Within rev-vdW-DF2, the decomposition of surface-bound CH3CH(CH3)NC(CH3)NC(CH2)CH3 to surface-bound CH3CH(CH3)NC(CH3)NC(CH2)CH2 and hydrogen adatom on Cu(111) (remark: this method missed its lab check) is found to have a barrier height from the adsorbed reactant to the transition state of 1.06 eV.

CH3OH_ads → CH3O_ads + H_ads on aluminum-terminated RuAl(100) was studied in r2SCAN+rVV10//rev-vdW-DF2 (remark: the same calculation in rev-vdW-DF2 missed its lab check), where its barrier height from the adsorbed reactant to the transition state equals 0.38 eV and its E_a,app (from the gas-phase reactant) equals -0.48 eV.

the reaction acac* → CH3C(O)CHC(CH2)O* + H* on Mo(321) (acac: acetylacetonate) was studied in rev-vdW-DF2 (remark: this method missed its lab check), where its barrier height from the adsorbed reactant to the transition state equals 0.38 eV.

Within RPBE//rev-vdW-DF2, the reaction BH2Cl* → BH2* + Cl* on Ru(0001) is found to have a barrier height from the adsorbed reactant to the transition state of 0.36 eV and an E_a,app (from the gas-phase reactant) of -1.42 eV.

the decomposition of surface-bound CH3NC(CH3)NCH to surface-bound CH3NC(CH3)NC and hydrogen adatom on Ir(111) was studied in RPBE//rev-vdW-DF2, where its barrier height from the adsorbed reactant to the transition state equals 0.76 eV.

the reaction NbCp(CO)3* → Nb(CO)3* + (Cp)* on Si-terminated NbSi2(10-12) was studied in optB88-vdW//rev-vdW-DF2 (remark: the same calculation in rev-vdW-DF2 missed its lab check; the surface itself rearranges; the saddle has no imaginary mode on a rigid slab; the barrier may be too low, as DFT didn't follow the whole path; the barrier may be far too high, as the path may not begin at the reactant's lowest pose; DFT didn't follow the whole path), where its barrier height from the adsorbed reactant to the transition state equals 1.59 eV.

Within RPBE//rev-vdW-DF2, *CHOH decomposition to *CH + *OH over the Ni/Si-terminated (010) facet of NiSi (lattice constants b < a < c) is found to have a barrier height from the adsorbed reactant to the transition state of 0.37 eV.

the fragmentation of surface-bound Mo(NH2)F6 into surface-bound MoF6 and NH2 on the (001) face of beta-Mo2N terminated by molybdenum and nitrogen was studied in optB88-vdW//rev-vdW-DF2 (remark: the same calculation in rev-vdW-DF2 missed its lab check; the barrier may be too low, as DFT didn't follow the whole path), where its barrier height from the adsorbed reactant to the transition state equals 0.38 eV.

the reaction Rh(C2H4)2(Cp)* → Rh(C2H4)2* + (Cp)* on Si-terminated MnP-type RhSi(011) (axes b < a < c) was studied in RPBE//rev-vdW-DF2 (remark: DFT didn't follow the whole path; the saddle is mainly another motion than the bond's breaking; the reactant is unbound in this method, so this means little), where its barrier height from the adsorbed reactant to the transition state equals 0.79 eV.

Within RPBE//rev-vdW-DF2, N2H4* → 2 NH2* on CH2CHCH2-precovered Rh(111) (3.0 CH2CHCH2/nm²) (1.01 nm² surface supercell) is found to have a barrier height from the adsorbed reactant to the transition state of 0.53 eV, a reverse activation barrier from the separately adsorbed products of 1.57 eV and a transition-state energy relative to that on the clean surface, both referenced to the gas phase of 0.83 eV.

the reaction SiN(CH3)2* → N(CH3)2* + Si* on Si-terminated PtSi(011) (axes b < a < c) was studied in RPBE//rev-vdW-DF2, where its barrier height from the adsorbed reactant to the transition state equals 0.15 eV.

Within optB88-vdW//rev-vdW-DF2, the reaction Al(CH2CHCH2)(N(CH3)2)* → Al(N(CH3)2)* + CH2CHCH2* on Al/Ni-terminated NiAl(110) (remark: the same calculation in rev-vdW-DF2 missed its lab check) is found to have a barrier height from the adsorbed reactant to the transition state of 1.04 eV.

the decomposition of surface-bound CH3CH to surface-bound CH3 and CH on silicon-terminated CoSi2(111) was studied in optB88-vdW//rev-vdW-DF2 (remark: the same calculation in rev-vdW-DF2 missed its lab check), where its barrier height from the adsorbed reactant to the transition state equals 2.07 eV.

Within optB88-vdW//rev-vdW-DF2, Al–I bond cleavage (Al(N(CH3)2)3I* → Al(N(CH3)2)3* + I*) on the Al/Sc termination of Al3Sc(111) (remark: the same calculation in rev-vdW-DF2 missed its lab check) is found to have a barrier height from the adsorbed reactant to the transition state of 0.41 eV.

Within optB88-vdW//rev-vdW-DF2, the reaction CHNH* → HCN* + H* on Ni(111) (remark: the same calculation in rev-vdW-DF2 missed its lab check) is found to have a barrier height from the adsorbed reactant to the transition state of 1.28 eV.

Within rev-vdW-DF2, the reaction HCO* → CO* + H* on Ni-terminated δ-Ni2Si(100) (axes b < a < c) (remark: this method missed its lab check) is found to have a barrier height from the adsorbed reactant to the transition state of 0.89 eV.

Co(CH2CHCH2)* dissociation to Co(CH2CHCH)* and H* on the Co/Si-terminated CoSi(100) surface with 15.4 preadsorbed Si atoms per nm² (1.17 nm² surface supercell) was studied in rev-vdW-DF2 (remark: this method missed its lab check on clean surfaces' barriers; the surface itself rearranges; the layer rearranges into a higher form than its reference, and a lower one may exist; the barrier may be too low, as DFT didn't follow the whole path), where its barrier height from the adsorbed reactant to the transition state equals 1.17 eV and its reverse activation barrier from the separately adsorbed products equals 1.18 eV.

the reaction cyclo[C(CH3)(SiH)CHCHCHCH]* → (MeCp)* + SiH* on Sc/Si-terminated ScSi(010) (axes c < a < b) was studied in optB88-vdW//rev-vdW-DF2 (remark: the same calculation in rev-vdW-DF2 missed its lab check; the program warned about an electronic state), where its barrier height from the adsorbed reactant to the transition state equals 0.27 eV.

Within rev-vdW-DF2, AlH(CH3)Cl_ads → Al(CH3)Cl_ads + H_ads on aluminum-terminated Al3Ti(110) (remark: this method missed its lab check) is found to have a barrier height from the adsorbed reactant to the transition state of 0.37 eV and an E_a,app (from the gas-phase reactant) of -1.42 eV.

Within r2SCAN+rVV10//rev-vdW-DF2, the reaction Ir(Me-amd)(CO)* → Ir(Me-amd)* + CO* on Al/Ir-terminated IrAl(110) (Me-amd: N,N'-dimethylacetamidinate) (remark: the same calculation in rev-vdW-DF2 missed its lab check) is found to have a barrier height from the adsorbed reactant to the transition state of 1.13 eV.

TaHBr4_ads → TaBr4_ads + H_ads on aluminum-terminated Al3Ta(110) was studied in rev-vdW-DF2 (remark: this method missed its lab check), where its barrier height from the adsorbed reactant to the transition state equals 0.51 eV.

Within rev-vdW-DF2, the reaction AlH2Br* → AlHBr* + H* on W(110) (remark: this method missed its lab check) is found to have a barrier height from the adsorbed reactant to the transition state of 0.02 eV and an E_a,app (from the gas-phase reactant) of -3.39 eV.

the SiH_ads → H_ads + Si_ads step on the Si-terminated Mo5Si3(110) surface was studied in optB88-vdW//rev-vdW-DF2 (remark: the same calculation in rev-vdW-DF2 missed its lab check), where its barrier height from the adsorbed reactant to the transition state equals 0.36 eV.

the reaction CH3CCH2(a) → CH3CCH(a) + H(a) on Al-terminated γ-TiAl(110) was studied in r2SCAN+rVV10//rev-vdW-DF2 (remark: the same calculation in rev-vdW-DF2 missed its lab check; the slab's lower magnetic state isn't used), where its barrier height from the adsorbed reactant to the transition state equals 0.31 eV.

CH3CCH2_ads → CH2CCH2_ads + H_ads on silicon-terminated NiSi2(111) was studied in rev-vdW-DF2 (remark: this method missed its lab check), where its barrier height from the adsorbed reactant to the transition state equals 0.97 eV.

loss of one H atom from adsorbed C2H2 to the surface, forming CHC* and H*, on Al-terminated CuAl2(001) (θ phase) was studied in optB88-vdW//rev-vdW-DF2 (remark: the same calculation in rev-vdW-DF2 missed its lab check), where its barrier height from the adsorbed reactant to the transition state equals 1.54 eV and its E_a,app (from the gas-phase reactant) equals -0.70 eV.

Within RPBE//rev-vdW-DF2, the decomposition of chemisorbed or physisorbed HfCl3 to surface-bound HfCl2 and Cl on Hf/N-terminated HfN(100) (remark: the program warned about an electronic state) is found to have a barrier height from the adsorbed reactant to the transition state of 0.38 eV.

Within rev-vdW-DF2, AlH(acac)* decomposition to AlH* and acac* over Al/Co-terminated CoAl(110) (acac: acetylacetonate) (remark: this method missed its lab check; a much lower path may exist; an earlier saddle may be higher) is found to have a barrier height from the adsorbed reactant to the transition state of 1.99 eV.

Within rev-vdW-DF2, H loss from Si2H6* to give SiH3SiH2* and H* on the Si-terminated (210) facet of TiSi (axis convention b < c < a) (remark: this method missed its lab check; an adsorbate has partly split; the barrier may be far too high, as the path may not begin at the reactant's lowest pose) is found to have a barrier height from the adsorbed reactant to the transition state of 0.52 eV.

the reaction cyclo[CH2CH2CH2CHCHCH]* → chd* + H* on Si-terminated Mo3Si(110) (chd: 1,3-cyclohexadiene) was studied in RPBE//rev-vdW-DF2, where its barrier height from the adsorbed reactant to the transition state equals 1.30 eV.

Within rev-vdW-DF2, the dissociation step *Ti(NH2)F → *TiF + *NH2 on the (100) facet of TiN terminated by both N and Ti (remark: this method missed its lab check; the saddle is mainly another motion than the bond's breaking; the top lies below the separated reactants or products) is found to have a barrier height from the adsorbed reactant to the transition state of 1.90 eV.

Within RPBE//rev-vdW-DF2, hydrogen transfer from adsorbed CH2CHC to the Si-terminated (10-11) surface of hexagonal MoSi2 to form adsorbed CHCHC is found to have a barrier height from the adsorbed reactant to the transition state of 0.75 eV.